Simulation summary

1. tetragonal zirconium silicon telluride [P4/nmm], -2% uniaxial strain along [110]: PBE+D3(BJ) lowest optical phonon at the zone centre (negative if imaginary) 86.48 cm⁻¹